First-principles data

DFT-r2SCAN run on molybdenum disilicide (MoSi₂) (I4/mmm), (001) cleavage through a layer of substitutional Sb on Si sites, C11b-type structure, Sb coverage 2.44 nm⁻² (1 per 4 in-plane primitive cells), neutral supercell, cut across a 1.33 Å interplanar gap, both faces Si-terminated (remark: not checked against measurements) finished: relaxed ΔW_sep per Sb atom (bulk-to-surface E_seg, negative if embrittling) = -2.98 eV, relaxed (W_sep − W_sep,pure)/W_sep,pure = -23.7 %, relaxed cleavage energy (sum over both faces) = 3.76 J/m^2